DFT results

IrPt₃Sb₈ (R-3, No. 148); HSE06 hybrid DFT (remark: doubtful); near-Fermi-level density of states (DOS, window half-width ≈ 0.4 eV): 0.347 states/eV per atom
Mo₂Ru₃Ni (P-6m2, No. 187), tungsten on the molybdenum site (W_Mo), 12.5% W; DFT (PBEsol) (remark: doubtful); net magnetic moment of the simulation cell (spin only): 1.292 μ_B
Ca2SnS4 (Pbam); DD-PBE0; calculated widest gap in the density of states around EF: 1.859 eV; calculated energy gap between occupied and unoccupied states: 1.859 eV; vs expt.: Ca2SnS4 (orthorhombic): band gap = 2.32 eV
Li₂UBr₆ (010) surface (C2/m, No. 12), 11.7 Å film; PBEsol+U; max. atomic spin moment ms: 2.076 μ_B
LaPSe (Pnma), (010) surface, 11.6 Å film; DFT (PBEsol); WF: 4.08 eV
La₃IrPd₂Sn₃ (P-62m, No. 189), neutral interstitial lanthanum (Laᵢ), 27-atom cell, from the pure elements; PET-OMAD-S (machine-learned potential) (remark: doubtful: the cell's symmetry or starting geometry may have kept it from a lower structure); formation enthalpy: 3.93 eV
Ba₃In₂Ge₄ (001) surface (C2/m, No. 12), 17.4 Å film; HSE06 hybrid DFT (remark: doubtful: it includes the strain energy of another functional's geometry); surface energy σ: 0.52 J/m²
triiron silicide (0001) surface (P6₃/mmc, No. 194), 8.1 Å film; vdW-DF-C09; WF: 4.95 eV
NaMg₂InSe₄ (100) surface (I-42m, No. 121), 12.5 Å film; r2SCAN meta-GGA; electron affinity χ: 4.04 eV
HfInN₂ (P4/nmm, No. 129); r2SCAN+SOC; near-Fermi-level density of states (DOS, window half-width ≈ 0.4 eV): 0.168 states/eV per atom
NbMn2 (P63/mmc), (10-10) surface, 12.4 Å film; r2SCAN meta-GGA; WF: 4.16 eV
Ir₃InAl₂ (P4/mmm, No. 123), neutral nitrogen interstitial (Nᵢ), 24-atom cell, from the pure elements; HSE06 hybrid DFT (remark: doubtful: it includes the strain energy of another functional's geometry); formation enthalpy: 3.29 eV